Simulation summary

compound & case & method & lowest optical phonon at the zone centre (negative if imaginary) [cm⁻¹] \\
\hline
Tl$_{2}$ClI & 2D form, strained +3% along both in-plane axes & PET-OMAD-S (machine-learned potential) & -46.00 \\